Calculated properties

| formula | space group | system | theory | E$_{vac}$ − E$_{CBM}$ [eV] |
|---|---|---|---|---|
| Rb$_{2}$NaRhBr$_{6}$ | - | (10$\bar{1}$0) slab, film thickness ~13 Å, plane indexed on the ordered lattice | LDA | 3.9 |
| CaMoO$_{4}$(110) slab | I4$_{1}$/amd | slab thickness = 10.4 Å | HSE06 | 3.4 |
| LaAl3O6 | C2/c | (001) surface, 5.4 Å film | PBEsol+D3(BJ) | 1.4 |
| TlHgCl$_{3}$(010) slab | Pnma | slab thickness = 8.6 Å | MS1 | 3.6 |